Computed values

[r2SCAN] Al2CuTa (space group P4/mmm, no. 123), Al_Cu^0, supercell of 32 atoms: DOS within ~0.4 eV of E_F = 0.273 states/eV per atom
[r2SCAN] IrSb5Zr10 (space group C2, no. 5): DOS within ~0.4 eV of E_F = 0.728 states/eV per atom
[r2SCAN+rVV10] AsP (space group R-3m, no. 166): DOS within ~0.4 eV of E_F = 0.160 states/eV per atom
[HSE03] LaCoPdSb2 (space group Cmme), Ni substituting for Co, 1 in 6: DOS within ~0.4 eV of E_F = 0.350 states/eV per atom